formula & space group & case & method & work function φ [eV] \\
\hline
Hf$_{4}$P$_{2}$N$_{3}$ (01$\bar{1}$8) & R$\bar{3}$m & - & r2SCAN & 3.35 \\
HfTi$_{4}$N$_{5}$ (110) & I4/mmm & - & r2SCAN & 2.52 \\
La$_{2}$BiO$_{2}$ (103) & Cmme & - & r2SCAN & 3.13 \\
Zr6Ru6OsAl & R-3 & (8-3-52) surface & r2SCAN & 3.57 \\
CaAu$_{3}$Ga$_{4}$ (102) & P4/mmm & - & r²SCAN+rVV10 & 4.20 \\
LaThC$_{2}$ (10$\bar{1}$7) & R$\bar{3}$m & - & r²SCAN+rVV10 & 2.74 \\
Co$_{2}$HfGe (331) & Fm$\bar{3}$m & - & r2SCAN & 4.27 \\
Lu3Zr2Bi3 & P63/mcm & (10-10) surface & r²SCAN+rVV10 & 3.95 \\